* amorphous InGaZnO4 of low density (5.53 g/cm³), 10 O atoms (those within 4 Å of the defect) at an O vacancy holding one H (charge -1; as H on metal; the missing O was bonded to 1 In and 2 Ga; nearest metals Ga at 1.6 Å, In at 2.3 Å, Ga at 2.6 Å, Zn at 3.5 Å and Ga at 3.5 Å): r2SCAN (remark: not checked against measurements; a learned potential made the glass; metals trap two of the electrons, and in HSE06 such forms are almost never as stable as charge +1; includes a lasting rearrangement of the glass; without the cell's charged background, about 0.2 eV higher per unit of positive charge) average defect-induced change in the initial-state O 1s binding energy of the same atoms -0.03 eV